Crystal & Space group & System & Method & Result \\
\hline
arsenic triselenide & C2/m & Ba dopant on an As site (BaAs), Wyckoff letter i, multiplicity 4, bonded to 6 Se, mean bond length 2.68 Å & r2SCAN+rVV10 & Bader charge on Ba for defect charge state q = +1 1.43 e; Bader charge on Ba for defect charge state q = -1 1.38 e \\
ordered Sc$_{0.125}$Al$_{0.875}$N & Cm & Ba dopant on an Al site (BaAl), ordered-alloy cell, site 2a, N coordination number 4, mean interatomic distance to these N atoms 1.91 Å & r2SCAN & Bader charge on Ba for defect charge state q = -1 1.28 e \\